Computed values

molecular O₂ interstitial defect in a-InGaZnO₄ cooled at a rate of 270 K ps⁻¹, charge 0, as a triplet O2 molecule, with O bonded to no metal, and O bonded to In at 2.52 Å
functional: DFT (r2SCAN)
remark: a learned potential made the glass
d(O–O): 1.213 Å
highest harmonic frequency from a partial Hessian of the defect atoms only: 1511 cm^-1
average Bader charge of those O atoms: -0.07 e